Simulation summary

## Mo3CP2 [R32]
GGA-PBEsol results
formation energy: -0.40 eV/atom

## cubic CsRbAgInCl$_{6}$ [#216]
PET-OMat-S (machine-learned potential) results
formation energy: -1.54 eV/atom

## silicon(IV) selenide, two-dimensional crystal
PET-OMAD-S (machine-learned potential) results
formation energy: -0.41 eV/atom

## m-zirconium(IV) oxide
LDA results
remark: doubtful: it includes the strain energy of another functional's geometry
formation energy: -3.82 eV/atom
lab value: formation enthalpy = -3.7806 eV/atom (monoclinic, 298 K)

## rhombohedral scandium zinc aluminum oxide ScZnAlO$_{4}$ [#160]
GGA-PBE results
remark: doubtful: it includes the strain energy of another functional's geometry
formation energy: -2.77 eV/atom

## Janus SnSSe [#156], two-dimensional crystal, layer count 1
PBE+D3 results
remark: doubtful: it includes the strain energy of another functional's geometry
formation energy: -0.34 eV/atom

## monoclinic YInSi$_{2}$O$_{7}$ [#5]
revPBE results
remark: doubtful: it includes the strain energy of another functional's geometry
formation energy: -2.51 eV/atom

## cubic ordered HfNiSi$_{0.25}$Ge$_{0.75}$ [#215]
r²SCAN results
remark: doubtful: it includes the strain energy of another functional's geometry
formation energy: -0.82 eV/atom